Calculated properties

Q: What does r2SCAN meta-GGA give for the (001) surface of LiZrGe [P4/nmm]?
A: The surface energy σ is 1.06 J m⁻².

Q: What does r2SCAN+rVV10 give for a (10-11) slab of LiO6TaTe [R3, No. 146] (remark: may be polar)?
A: The surface energy σ is 1.81 J m⁻².